Calculated properties

Cd2ZnSe3 [Imm2] by MACE-MPA-0 (machine-learned potential) → cell volume per atom 27.9 Å³/atom